With r²SCAN, we obtain for the (11-20) surface of TiCu<sub>2</sub>Al<sub>4</sub> intermetallic (R3m) (5.6 Å thick film) an E<sub>surf</sub> of 1.28 J/m². Calculations on hafnium titanium carbide (HfTi<sub>2</sub>C<sub>2</sub>) (R-3m) with r²SCAN yield a calculated bandgap of 0.00 eV. Calculations on Au substituting for Pd (site 1 of 4) in Fe2CoPd9 (P4/mmm) (1 in 36) with GGA-PBEsol yield an energy of substitution of 0.09 eV. Calculations on a neutral vacant tellurium site (Va<sub>Te</sub>) (site 3 of 3) in ordered CdS<sub>0.625</sub>Te<sub>0.375</sub> (Cm) (supercell size: 32 atoms, reference: pure elements) with HSE06 yield a formation energy E<sub>f</sub> of 2.32 eV. With WC, we obtain for Rh substituting for Ni in Ni3Si (Pm-3m) (1 in 24) a N(E) within ~0.4 eV of E<sub>F</sub> of 0.692 states/eV per atom. With r²SCAN, we obtain for the (10-10) surface of ZrCoZn intermetallic (P-62m) (5.9 Å thick film) an E<sub>surf</sub> of 2.11 J/m². With r2SCAN+SOC, we obtain for the (100) surface of CaRh2GaGe (I4mm) (8.3 Å film) a N(E) within ~0.2 eV of E<sub>F</sub> of 0.547 states/eV per atom. Calculations on CaH<sub>4</sub>O<sub>2</sub>BrCl (Cm) with MN15-L yield an electron effective mass m* of 0.54 m_0.